First-principles data

## padmaite (PdBiSe), gap: HSE06
Meep, on PBEsol results
mask's best-focus shift between two pitches: 7.8 nm
photomask dense-line image contrast: 95.0 %

## Zr4YN4 [C2/m]
r2SCAN results
computed band gap E_g: 0.00 eV